Computed values

r2SCAN-D4/SMD//B3LYP-D4 with no outer waters gives the aqueous equilibrium [Ni(H2O)6]²⁺ + C7H3NO4²⁻ ⇌ [Ni(C7H3NO4)(H2O)3] + 3 H2O (ligand, in any protonation state: dipicolinate) (remark: the same calculation in ωB97M-V/SMD missed its lab check; the method's mean absolute error on like measurements is 8.8 log units) a log10 of the stability constant at 25 °C of 21.2.

ωB97M-V//ωB97X-D3(BJ) gives gaseous GeH(OMe)3 (name: trimethoxygermane) (remark: the ion is at best metastable) a weight of Ge-centered 4p orbitals in the relaxed anion's excess-electron orbital of 38 %, a weight of O-centered 2p orbitals in the relaxed anion's excess-electron orbital of 30 %, a weight of Ge-centered 4s orbitals in the relaxed anion's excess-electron orbital of 20 %, a weight of H-centered 1s orbitals in the relaxed anion's excess-electron orbital of 4 % and a r_rms (added-electron orbital, anion at its optimized geometry) of 1.9 Å.